First-principles data

## MgNb3O8 (space group Cm)
DFT-r2SCAN results
average partial charge on magnesium by Bader partitioning: 1.77 e
average partial charge on niobium by Bader partitioning: 2.75 e
average partial charge on oxygen by Bader partitioning: -1.25 e